Calculated properties

Ga₃SbS₄(100) (space group No. 139), film thickness 5.4 Å | PBEsol (remark: doubtful) | near-Fermi-level density of states (DOS, window half-width ≈ 0.2 eV) 0.355 states/eV per atom
Cu₄ScY₃ (space group No. 229), neutral Y-on-Cu antisite (YCu), simulation box of 32 atoms | r²SCAN | near-Fermi-level density of states (DOS, window half-width ≈ 0.4 eV) 0.704 states/eV per atom
Cd₄SrBaP₄ (space group No. 12), neutral Cd vacancy (VCd) (site 1 of 2), 30-atom simulation cell, with respect to the elemental phases | SevenNet-0 (machine-learned potential) | formation enthalpy 1.20 eV
SnCuInAg (space group No. 31) | LDA (remark: doubtful: it includes the strain energy of another functional's geometry) | E_form 0.11 eV atom⁻¹
Al₄NiCoRu₂ (space group No. 166), Mn on the Ru site (MnRu), sublattice concentration 1/8 | PBEsol | unit-cell parameter a 4.107 Å | length of lattice vector c 20.10 Å | doped-site bond distance d_avg, averaged over the 8 nearest neighbours 2.473 Å | relative change in volume per atom -0.730 %
NiPd (space group No. 12), neutral Pd vacancy (VPd) (next to 10 Ni and 2 Pd), simulation box of 24 atoms | revPBE | near-Fermi-level density of states (DOS, window half-width ≈ 0.4 eV) 1.423 states/eV per atom | DOS spin polarization near EF -61.87 % | net spin magnetization integrated over the cell 11.97 μ_B | largest atomic spin magnetic moment 0.834 μ_B
AlZnIr₄B₄ (space group No. 12) | PBEsol (remark: without LO-TO splitting) | highest-frequency Γ mode without LO–TO splitting 689 1/cm
Al₇Te₁₀ (space group No. 155) | r²SCAN | theoretical maximum gap around the Fermi energy 1.810 eV | theoretical HOMO-LUMO gap 1.810 eV